Crystal; Space group; Case; Theory; Remark; Surface formation energy [J/m^2]
LaMg12(310); I4/mmm, no. 139; -; r²SCAN; -; 0.87
CrVO4-type TiSiO4(112); -; -; r²SCAN; -; 0.56
Au2Al3(0001); P-3m1, no. 164; -; r2SCAN+rVV10; -; 1.07
Zr4BeB7(11-21); P-6m2, no. 187; -; r²SCAN; -; 3.10
NbH(01-12); R-3m, no. 166; -; r2SCAN+D4; -; 1.60
BiSbAsTe3SI(11-20); R3m, no. 160; -; r2SCAN+rVV10; -; 0.41
chalcopyrite ZnGeSb2; I-42d; (114) surface; r²SCAN; -; 0.59
AlCl3; Fddd; (011) surface; r²SCAN; -; 0.08
LaNiSn2; Cmcm; (110) surface, no spin; r²SCAN; -; 0.95
Bi12SnO20(301); I23, no. 197; -; r²SCAN; -; 0.60
PtZn4(100); Cm, no. 8; -; r²SCAN; -; 1.22
RhSbAs(100); P2_1/c, no. 14; -; r²SCAN; -; 1.07
Ta6AlSn(100); Pm-3, no. 200; -; PBEsol; -; 2.32
Ag2GaAlTe4(105); I-42m, no. 121; -; r²SCAN; perhaps lowered by a distortion; 0.33
WC-type CrC(30-31); P-6m2, no. 187; nonmagnetic calculation; r²SCAN; -; 3.32
Cr9C7N2; Amm2; (102) surface, no spin; r²SCAN; -; 3.57
ZnAlNOF6(10-1); C2/m, no. 12; -; r2SCAN+rVV10; -; 0.60
Ac4Si3(100); I-43d, no. 220; -; r²SCAN; -; 0.86
CuCdBS3(011); Cc, no. 9; -; r2SCAN+rVV10; -; 0.58
HfNb2C3(001); P4/nmm, no. 129; -; r²SCAN; -; 1.53
MoB2S4(0001); P-6m2, no. 187; -; r2SCAN+rVV10; -; 0.17
MnCo2As; Fm-3m; (331) surface; r²SCAN; -; 1.73
MnNi4Ga3(01-15); R-3m, no. 166; -; r²SCAN; -; 1.54
CsAu(110); Fm-3m, no. 225; -; r2SCAN+rVV10; -; 0.24